| compound | space group | theory | calculated minimum direct band gap [eV] | calculated Eg (with SOC) [eV] |
|---|---|---|---|---|
| orthorhombic AgYBaSe3 | Cmcm, no. 63 | HSE06 hybrid DFT | 2.38 | 1.97 |